First-principles data

r2SCAN+rVV10 predicts that K<sub>2</sub>Hg<sub>3</sub>Ge<sub>2</sub>Te<sub>8</sub> (C2, No. 5) has a ΔH<sub>f</sub> of -0.38 eV/atom.